Computed values

At the DFT-HSE06 level, the (010) face of monoclinic CdCu2GeSe3S in Cm, monoclinic (terminated by CuSe over CdGeSeS, from the bulk band edges) shows an ionization energy of 5.86 eV.

According to DFT-HSE06, the (001) face of tetragonal NiBa2F6 in I4/mmm, tetragonal (terminated by a half layer of Ba over 2 F, from the bulk band edges) has an ionization energy of 4.48 eV.

According to r2SCAN+U, the (001) face of monoclinic VTaO4 in C2/m, monoclinic (terminated by 2 O over VO, from the bulk band edges) has an ionization energy of 5.25 eV.

According to DFT-r2SCAN, the (01-12) surface of CaCN2 in R-3m (ending in N over CaC, from the bulk band edges) has an ionization energy of 4.93 eV.

According to DFT-r2SCAN, the (111) face of cubic FeN in F-43m, cubic (terminated by Fe over N, from the bulk band edges) has an ionization energy of 4.42 eV.

At the DFT-r2SCAN level, the (10-2) surface of Sr2RhF7 in P21/c (ending in F over 2 F, F and F, from the bulk band edges) shows an ionization energy of 6.74 eV.

According to DFT-r2SCAN, the (11-1) face of monoclinic Zn2Si2As3P in C2, monoclinic (terminated by ZnSiAsP over SiAs, from the bulk band edges) has an ionization energy of 5.31 eV.

At the r2SCAN+rVV10 level, the (111) face of half-Heusler RhThSb (terminated by Th over Rh, from the bulk band edges) shows an ionization energy of 2.98 eV.

At the DFT-HSE06 level, the (011) surface of CaV2O6·4H2O in P-1 (ending in H over H (out of OH), OH2 (out of O2H2), O (out of O2H2), H, O (out of OH), OH and Ca, from the bulk band edges) shows an ionization energy of 6.81 eV.

At the DFT-r2SCAN level, the (010) face of orthorhombic Zr6O11 in Pmm2, orthorhombic (terminated by Zr3O5 over Zr3O6, from the bulk band edges) shows an ionization energy of 3.09 eV.

According to DFT-r2SCAN, the (110) face of cubic NbYBa2O6 in Fm-3m, cubic (terminated by 2 O over Ba2YNbO2, from the bulk band edges) has an ionization energy of 5.89 eV.

At the DFT-HSE06 level, the (010) face of monoclinic VInO4 in C2/m, monoclinic (terminated by 2 O (out of 6 O) over In, a half layer of V, 4 O (out of 6 O) and In2V2O4, from the bulk band edges) shows an ionization energy of 8.01 eV.

According to DFT-r2SCAN, the (110) surface of Al4CON2 in I-42m (ending in Al2N2 over Al2CO, from the bulk band edges) has an ionization energy of 5.35 eV.

According to DFT-HSE06, the (101) surface of La3MoN5 in I4/mcm (ending in half a plane of N over La, from the bulk band edges) has an ionization energy of 4.23 eV.

According to r2SCAN+rVV10, the (021) face of monoclinic Cu2SiTe3 in Cc, monoclinic (terminated by a half layer of Te over Cu, Te and Cu, from the bulk band edges) has an ionization energy of 4.82 eV.

At the DFT-HSE06 level, the (100) surface of olivine-type CaYGaO4 in Pnma (ending in O over 2 Ca, from the bulk band edges) shows an ionization energy of 6.30 eV.

According to DFT-HSE06, the (001) face of tetragonal Al2GeS in I-42d, tetragonal (terminated by a half layer of Al over GeS, from the bulk band edges) has an ionization energy of 6.02 eV.

At the DFT-r2SCAN level, the (10-10) face of trigonal Mo2ScTlO8 in P-3m1, trigonal (terminated by O (out of MoO2) over MoO (out of MoO2) and 2 O, from the bulk band edges) shows an ionization energy of 9.26 eV.

According to DFT-HSE06, the (100) face of monoclinic LuPS4 in P21/c, monoclinic (terminated by S over S and S, from the bulk band edges) has an ionization energy of 7.09 eV.

At the DFT-r2SCAN level, the (001) surface of ZnPt3O6 in Cmmm (ending in half a plane of Pt2O2 over ZnPtO4, from the bulk band edges) shows an ionization energy of 6.17 eV.

According to DFT-HSE06, the (100) face of orthorhombic KYSe2O6 in Pnma, orthorhombic (terminated by Se over O, 2 O and Y, from the bulk band edges) has an ionization energy of 6.96 eV.

According to DFT-HSE06, the (110) face of Ruddlesden–Popper Ti2Sr3O7 (terminated by a half layer of O over Sr3Ti2O3, from the bulk band edges) has an ionization energy of 6.74 eV.

According to DFT-HSE06, the (112) face of orthorhombic ZnSr2F6 in Cmce, orthorhombic (terminated by SrF (out of SrF2) over F, ZnF2, F, SrF2 and F, from the bulk band edges) has an ionization energy of 8.52 eV.

Measurements on PbTe (Fm-3m) find an ionisation energy of 4.9 eV (photoemission threshold). At the DFT-HSE06 level, the (210) face of altaite (PbTe) (terminated by a half layer of PbTe over PbTe, from the bulk band edges) shows an ionization energy of 4.85 eV.

At the DFT-HSE06 level, the (0001) face of trigonal Rh2SrO6 in P-31m, trigonal (terminated by a half layer of Sr over 3 O, from the bulk band edges) shows an ionization energy of 4.23 eV.

At the DFT-HSE06 level, the (01-18) surface of Sr4AgF10 in R-3m (ending in F over Sr, from the bulk band edges) shows an ionization energy of 7.14 eV.

At the DFT-r2SCAN level, the (11-20) face of rhombohedral AlGaZn3Se6 in R3, rhombohedral (terminated by GaAlSe3 over Zn2Se3, from the bulk band edges) shows an ionization energy of 6.41 eV.

At the r2SCAN+rVV10 level, the (210) face of luzonite-type Ga3InAs4 (terminated by As over 2 Ga, from the bulk band edges) shows an ionization energy of 4.88 eV.

At the DFT-HSE06 level, the (110) face of marcasite-type RuSb2 in Pnnm, orthorhombic (terminated by Sb over Sb and 2 Ru, from the bulk band edges) shows an ionization energy of 4.87 eV.

At the DFT-HSE06 level, the (110) face of monoclinic Al2Sr3As4 in C2/c, monoclinic (terminated by Sr over As, from the bulk band edges) shows an ionization energy of 3.40 eV.

According to r2SCAN+rVV10, the (001) face of triclinic Sn2H3CPO3Cl2 in P-1, triclinic (terminated by Sn over Cl, from the bulk band edges) has an ionization energy of 6.16 eV.

At the DFT-HSE06 level, the (111) surface of YScO3 in Ibca (ending in O over 2 O, from the bulk band edges) shows an ionization energy of 6.96 eV.